| formula | space group | system | functional | remark | electron affinity [eV] | experiment |
|---|---|---|---|---|---|---|
| ferruccite (NaBF4) | Cmcm | (001) surface, 10.3 Å film | r²SCAN | - | 0.89 | - |
| hexagonal ordered Si0.5Sn0.5 | No. 186 | (11-20) face, H-terminated 8.5 Å slab | DFT-LDA | - | 3.49 | - |
| anatase-type SnO2 | - | (100) face, t_film = 4.0 Å | r²SCAN | - | 5.26 | SnO2 (P42/mnm): electron affinity = 4.8 eV |
| A-type Y2O3 | No. 164 | (11-20) face, t_film = 7.3 Å | GGA-PBE | - | 1.65 | Y2O3 (Ia-3): electron affinity = 1.84 eV |
| cubic Mg3P2 | No. 224 | (111) face, t_film = 10.4 Å | r²SCAN | - | 2.53 | - |
| triclinic H5As3O10 | No. 2 | 2D slab, 2-layer-thick film | rev-vdW-DF2 | - | 4.50 | - |
| In3P2As | Imm2 | (010) surface, 6.3 Å film | GGA-PBEsol | - | 4.66 | - |
| rhombohedral ordered AlP0.2As0.8 | No. 160 | (11-20) face, t_film = 4.0 Å | GGA-PBE | - | 3.71 | - |
| trigonal SrMg2N2 | No. 164 | (11-20) face, t_film = 7.3 Å | WC | - | 2.71 | - |
| trigonal ordered Cd0.5Zn0.5O | No. 156 | (11-20) face, t_film = 5.1 Å | DFT-LDA | - | 5.09 | - |
| ordered GaSe0.75S0.25 | - | 2D slab | HSE06@PBE | doubtful | 3.50 | - |
| trigonal HgSiN2 | No. 156 | (11-20) face, t_film = 9.4 Å | r²SCAN | doubtful: the cells may differ in a second way, such as a distortion that only some of them made, so their differences needn't come from the stated change | 4.60 | - |
| anti-CdCl2-type Cs2O | - | (11-20) face, t_film = 6.2 Å | DFT-LDA | - | 1.95 | Cs2O (R-3m): electron affinity = 0.6 eV |
| 2H-Ge | - | (10-10) face, H-terminated 3.5 Å slab | GGA-PBE | - | 3.35 | - |
| rhombohedral K4BePAs | No. 160 | (11-20) face, t_film = 11.3 Å | GGA-PBE | - | 2.13 | - |
| tetragonal VNbO4 | No. 109 | (110) face, t_film = 9.4 Å | HSE | doubtful: this k-mesh is coarse for a metal | 4.67 | - |
| GeSb2Se2Te2 | - | neutral Se vacancy (next to 3 Sb) in a sheet, 28-atom cell | rVV10 | doubtful | 5.64 | - |
| zinc-blende CdSe | - | (110) face, t_film = 8.6 Å | PBE+D3(BJ) | - | 4.25 | CdSe (wurtzite, P63mc): electron affinity = 4.95 eV (300 K) |
| trigonal ordered PbS0.5Se0.5 | No. 156 | (11-20) face, t_film = 6.3 Å | DFT-LDA | - | 4.44 | - |
| tetragonal LaAlO3 | No. 140 | (100) face, t_film = 10.8 Å | PBE+D3(BJ) | - | 2.38 | - |
| trigonal MgGeN2 | No. 156 | (11-20) face, t_film = 8.0 Å | HSE06@PBE | - | 3.76 | - |
| HfSSe | C2/m | sheet, 2 layers | r2SCAN+D3(BJ) | - | 5.11 | - |
| CdCl2 | P-4m2 | sheet, 3 layers | PBE+D3(BJ) | - | 4.63 | - |
| MgTiO3 | - | film, in (0001) orientation,, thickness ≈ 9 Å, Sn substituted for the outermost Mg | r2SCAN+rVV10 | - | 3.03 | - |